Q: What does r2SCAN+rVV10 give for the reaction BH3(g) → BH2* + H* (dissociative adsorption; BH2 goes to the Sn atom and H to the Ge atom) at the two atoms of one dimer (bare Ge and bare Sn) on clean germanium (001) surface with a 2×1 reconstruction (2.56 nm² cell)?
A: The bond distance of the new B-Sn bond in the product state is 2.21 Å and the bond distance of the new H-Ge bond in the product state is 1.55 Å.